DFT-r2SCAN predicts that cubic CoAl in Pm-3m ([111] compression with full transverse and shear relaxation) has a bond distance r_Co–Al (bond stretched most by the load, compressive strain 10%) of 2.456 Å, a bond distance r_Co–Al (bond stretched most by the load, compressive strain 12%) of 2.459 Å, a bond distance r_Co–Al (bond stretched most by the load, compressive strain 14%) of 2.463 Å and a bond distance r_Co–Al (bond stretched most by the load, compressive strain 16%) of 2.468 Å.